DFT results

monoclinic zirconia (P2_1/c), niobium–vacancy complex (NbZr–VO), charge -2, spin 1/2, on the O site with 4 Zr at a mean 2.21 Å, about C1 symmetry, nucleus: Zr with 6 O at 2.08 to 2.26 Å, 3.2 Å from the atom with the most spin; DD-PBE0 on HSE06 geometries (remark: hardly checked against measurements for such a metal; the isotropic part is numerically unsure by about 3 MHz; the isotropic part lacks core polarization); a_iso(⁹¹Zr): 16.7 MHz